[PBE0-D3(BJ) on r2SCAN+rVV10 geometries] amorphous SiOCN with 11% H (modelled as Si40O40N18C10H14), reaction Si-N + HCl → Si-Cl + H-N of one molecule with one Si-N bond, at one 1.81 Å bond picked as typical, with the attacked Si bonded to 2 O and 2 N, and the leaving N to 3 Si at angles of 106° and 127° to the bond (remark: the glass is a bond-switching model): calculated zone-center band gap of the bare supercell before adding the molecule = 6.67 eV, calculated Γ–Γ gap of the periodic cell at the reactant-complex geometry = 6.64 eV, calculated transition-state band gap at Γ = 6.20 eV, calculated Γ-point band gap of the product supercell = 6.66 eV
[PBE0-D3(BJ) on r2SCAN+rVV10 geometries] HfO2 glass, reaction Hf-O + H2O → Hf-OH + H-O of one molecule with one Hf-O bond, at one 1.92 Å bond selected for low transition-state and product energies, attacked Hf coordinated by 7 O, leaving O by 2 Hf, Hf–O–Hf angle 113° (remark: a learned potential made the glass; the attacked bond doesn't fully break): calculated transition-state band gap at Γ = 6.50 eV, calculated Γ-point band gap of the product supercell = 6.49 eV
[PBE0-D3(BJ) on r2SCAN+rVV10 geometries] amorphous hydrogenated silicon carbonitride (a-SiCN:H) containing 39 at.% hydrogen (Si36N22C28H54 model), reaction Si-CH3 + NH3 → Si-NH2 + CH4 of one molecule with one Si-CH3 bond, site selected for a low-lying product state, Si–C distance 1.85 Å, first shell of 2 N and 2 C for the attacked Si, 3 H and 1 Si for the leaving C, Si–C–neighbor angles 108°, 110°, 114° (remark: the glass is a bond-switching model): calculated zone-center band gap of the bare supercell before adding the molecule = 5.67 eV, calculated Γ–Γ gap of the periodic cell at the reactant-complex geometry = 5.70 eV, calculated transition-state band gap at Γ = 5.43 eV, calculated Γ-point band gap of the product supercell = 5.60 eV
[PBE0-D3(BJ) on r2SCAN+rVV10 geometries] phosphosilicate glass with one P to eight Si (modelled as Si32P4O74), reaction P-O + H2O → P-OH + H-O of one molecule with one P-O bond, at one 1.54 Å bond picked as typical, with the attacked P bonded to 4 O, and the leaving O to 1 P and 1 Si at an angle of 157° to the bond (remark: the glass is a bond-switching model; the highest of 2 saddles; the H passes by way of another atom; a higher saddle may lie on the way): calculated transition-state band gap at Γ = 7.38 eV
[r2SCAN+rVV10] low-k organosilicate glass (SiCOH) with a 2:3 CH3:Si ratio (Si27C18O45H54 supercell), reaction Si-CH3 + H2 → Si-H + CH4 of one molecule with one Si-CH3 bond, for one representative 1.84 Å Si–C bond, attacked Si coordinated by 3 O and 1 C, leaving C by 3 H and 1 Si, at 110°, 110° and 111° to the breaking bond (remark: the glass is a bond-switching model): calculated zone-center band gap of the bare supercell before adding the molecule = 6.23 eV, calculated Γ–Γ gap of the periodic cell at the reactant-complex geometry = 6.25 eV, calculated transition-state band gap at Γ = 4.73 eV, calculated Γ-point band gap of the product supercell = 6.28 eV
[PBE0-D3(BJ) on r2SCAN+rVV10 geometries] Si36F8O68 model of FSG (SiOF) containing 7 atom % F, reaction Si-O + H2 → Si-H + H-O of one molecule with one Si-O bond, one Si–O–Si linkage of 135° picked for low TS energy, reacting bond 1.62 Å, with 1 F and 3 O on the attacked Si and 2 Si on the leaving O (remark: the glass is a bond-switching model): calculated zone-center band gap of the bare supercell before adding the molecule = 8.41 eV, calculated Γ–Γ gap of the periodic cell at the reactant-complex geometry = 8.45 eV, calculated transition-state band gap at Γ = 8.23 eV, calculated Γ-point band gap of the product supercell = 8.42 eV
[PBE0-D3(BJ) on r2SCAN+rVV10 geometries] HfAl2O5 glass, reaction Al-O + H2O → Al-OH + H-O of one molecule with one Al-O bond, one typical bond, r(Al–O) = 1.75 Å, CN(attacked Al) = 4 O, CN(leaving O) = 1 Al + 2 Hf, θ at O = 96°, 126° relative to the bond (remark: a learned potential made the glass): calculated zone-center band gap of the bare supercell before adding the molecule = 6.58 eV, calculated Γ–Γ gap of the periodic cell at the reactant-complex geometry = 6.36 eV
[PBE0-D3(BJ) on r2SCAN+rVV10 geometries] organosilicate glass (SiCOH) with one methyl group to three Si (modelled as Si30C10O55H30), reaction Si-O + HCl → Si-Cl + H-O of one molecule with one Si-O bond, at one 1.65 Å bond picked for a low transition state, with the attacked Si bonded to 3 O and 1 C, and the leaving O to 2 Si at an angle of 122° to the bond (remark: the glass is a bond-switching model): calculated zone-center band gap of the bare supercell before adding the molecule = 8.08 eV, calculated Γ–Γ gap of the periodic cell at the reactant-complex geometry = 8.08 eV, calculated transition-state band gap at Γ = 7.42 eV, calculated Γ-point band gap of the product supercell = 8.09 eV
[PBE0-D3(BJ) on r2SCAN+rVV10 geometries] SiO2 glass, reaction Si-O + HCl → Si-Cl + H-O of one molecule with one Si-O bond, single typical site: bond length 1.62 Å, Si under attack with 4 O neighbors, departing O with 2 Si neighbors and a bond angle of 140° (remark: a learned potential made the glass; the attacked bond doesn't fully break): calculated transition-state band gap at Γ = 6.79 eV, calculated Γ-point band gap of the product supercell = 7.00 eV
[r2SCAN+rVV10] borophosphosilicate glass with three B and two P to 14 Si (modelled as Si28B6P4O75), reaction Si-O + H2O → Si-OH + H-O of one molecule with one Si-O bond, at one 1.65 Å bond picked for a low product, with the attacked Si bonded to 4 O, and the leaving O to 1 P and 1 Si at an angle of 137° to the bond (remark: the glass is a bond-switching model): calculated zone-center band gap of the bare supercell before adding the molecule = 5.71 eV, calculated Γ–Γ gap of the periodic cell at the reactant-complex geometry = 5.74 eV, calculated transition-state band gap at Γ = 4.98 eV, calculated Γ-point band gap of the product supercell = 5.44 eV
[PBE0-D3(BJ) on r2SCAN+rVV10 geometries] Hf2Si2O5N2 glass, reaction Hf-N + H2O → Hf-OH + H-N of one molecule with one Hf-N bond, one selected typical bond of 2.08 Å, first shell of 5 O + 2 N around the attacked Hf and 1 Si + 2 Hf around the departing N, where the angles to the bond are 106° and 122° (remark: a learned potential made the glass): calculated zone-center band gap of the bare supercell before adding the molecule = 5.32 eV, calculated Γ–Γ gap of the periodic cell at the reactant-complex geometry = 5.30 eV
[PBE0-D3(BJ) on r2SCAN+rVV10 geometries] amorphous SiO2 with one OH group per six Si atoms (Si36O75H6 model), reaction Si-OH + H2O → Si-OH + H2O of one molecule with one Si-OH bond, scission of one typical 1.61 Å bond, first shell of attacked Si: 4 O, of departing O: 1 H + 1 Si, O-centered angle involving this bond 127° (remark: the glass is a bond-switching model): calculated zone-center band gap of the bare supercell before adding the molecule = 8.20 eV, calculated Γ–Γ gap of the periodic cell at the reactant-complex geometry = 7.59 eV, calculated transition-state band gap at Γ = 7.62 eV, calculated Γ-point band gap of the product supercell = 8.20 eV
[r2SCAN+rVV10] amorphous Zn2SiO4, reaction Si-O + H2O → Si-OH + H-O of one molecule with one Si-O bond, at one 1.62 Å bond picked as typical, with the attacked Si bonded to 4 O, and the leaving O to 1 Si and 2 Zn at angles of 120° and 141° to the bond (remark: a learned potential made the glass): calculated zone-center band gap of the bare supercell before adding the molecule = 2.75 eV, calculated Γ–Γ gap of the periodic cell at the reactant-complex geometry = 2.83 eV
[PBE0-D3(BJ) on r2SCAN+rVV10 geometries] HfSiO4 glass, reaction Hf-O + HCl → Hf-Cl + H-O of one molecule with one Hf-O bond, reaction at one typical 2.24 Å bond, where the attacked Hf has 6 O ligands and the departing O binds 1 Si and 2 Hf at 104° and 127° to that bond (remark: a learned potential made the glass): calculated zone-center band gap of the bare supercell before adding the molecule = 6.71 eV
[PBE0-D3(BJ) on r2SCAN+rVV10 geometries] amorphous SiBCN network in which 8% of the atoms are hydrogen (simulation cell Si28B24N54C8H10), reaction Si-C + H2O → Si-OH + H-C of one molecule with one Si-C bond, for one representative 1.9 Å Si–C bond, attacked Si coordinated by 2 N and 2 C, leaving C by 2 B and 2 Si, at 95°, 115° and 130° to the breaking bond (remark: the glass is a bond-switching model; this glass's gap and easiest reactions may be those of defects; the attacked bond doesn't fully break): calculated transition-state band gap at Γ = 4.06 eV, calculated Γ-point band gap of the product supercell = 4.02 eV
[PBE0-D3(BJ) on r2SCAN+rVV10 geometries] amorphous SiC:H dielectric whose H atomic fraction is 42% (represented by Si40C44H60), reaction Si-Si + NH3 → Si-NH2 + H-Si of one molecule with one Si-Si bond, at a representative 2.21 Å Si–Si bond, attacked Si coordinated by 1 H, 2 C and 1 Si, leaving Si by 3 C and 1 Si at 88°, 100° and 115° to the bond (remark: the glass is a bond-switching model; the attacked bond doesn't fully break): calculated transition-state band gap at Γ = 4.31 eV, calculated Γ-point band gap of the product supercell = 4.18 eV